{"formula": "Ge1 Rb1 Te3 V1", "sg": "P21/m, monoclinic", "xc": "r2SCAN+rVV10", "field gradient Vzz (Rb) [×10²¹ V/m²]": -3.13, "field gradient's asymmetry (Rb)": 0.63, "quadrupole coupling size (Rb) [MHz]": 10.1, "highest NQR line (Rb) [MHz]": 5.38, "field gradient Vzz (Ge) [×10²¹ V/m²]": -7.62, "field gradient's asymmetry (Ge)": 0.14}